## cadmium gallate (space group P-42m)
HSE results
wavenumber of the lowest-lying optical phonon at the Brillouin zone centre (negative if imaginary): 92.38 cm⁻¹

## lithium peroxide (space group P4_2/mnm), at a pressure of 12 GPa
r²SCAN results
wavenumber of the lowest-lying optical phonon at the Brillouin zone centre (negative if imaginary): -98.10 cm⁻¹
⟨ε∞⟩: 2.666
directionally averaged long-wavelength refractive index: 1.633
optical anisotropy Δn (ne − no): -0.168